| Compound | Symmetry | System | Functional | Result | lab value |
|---|---|---|---|---|---|
| potassium calcium tin sulfide K₂CaSn₂S₄ | C2/m | neutral sulfur vacancy defect (VS) (5-fold site), 27-atom simulation cell | SCAN0 | calculated widest gap near the Fermi level 2.352 eV; calculated gap between filled and empty levels 2.352 eV | - |
| α-PbO2-type GeO₂ | Pbcn | tantalum on the germanium site (TaGe), x_Ta = 25% | mBJ | calculated widest gap near the Fermi level 4.005 eV; calculated gap between filled and empty levels 0.000 eV | undoped GeO2 (rutile, P42/mnm): band gap 4.68 eV |
| TiCuAl | P-6m2 | - | r²SCAN | lattice constant a 4.186 Å; lattice constant c 2.895 Å; density 5.230 g/cm³; mean distance to the nearest neighbour 2.550 Å; shortest distance between two atoms 2.417 Å | - |
| tungsten titanium oxide WTi₂O₆ | C222 | - | HSE12s | largest spin moment on one atom 0.681 μB | - |